Calculated properties

Q: What does MACE-MPA-0 (machine-learned potential) give for SnGeSi2Se8 (Pmmm) (remark: without LO-TO splitting)?
A: The highest zone-center phonon is 262 cm⁻¹.

Q: What does LDA give for Mg3SeTe2 (Imm2) (+0.75% biaxial strain in the (010) plane) (remark: without LO-TO splitting)?
A: The highest zone-center phonon is 287 cm⁻¹.

Task: estimate the AM05 result for CuAlTe2 (P3m1) (ε_biax = -3% in the (0001) plane, all other strains zero) (remark: without LO-TO splitting).
Answer: highest zone-center phonon 362 cm⁻¹

Q: What does PBE+D3(BJ) give for InTe (P63/mmc) (uniaxial strain ∥ [11-20]: +0.8%) (remark: without LO-TO splitting)?
A: The highest zone-center phonon is 201 cm⁻¹.

Task: estimate the PET-OMat-S+D3(BJ) (machine-learned potential) result for Sr2CP2Cl2 (C2/m) (-3% biaxial strain in the (001) plane, other dimensions held) (remark: without LO-TO splitting).
Answer: highest zone-center phonon 1315 cm⁻¹

Q: What does PBE give for Hg2Zn2TeSe3 (Fmm2) (remark: without LO-TO splitting)?
A: The highest zone-center phonon is 189 cm⁻¹.

Task: estimate the PBEsol result for rock-salt NbN (remark: without LO-TO splitting).
Answer: highest zone-center phonon 405 cm⁻¹

Task: estimate the SevenNet-0 (machine-learned potential) result for Ni2RhCo (Fm-3m) (remark: without LO-TO splitting).
Answer: highest zone-center phonon 237 cm⁻¹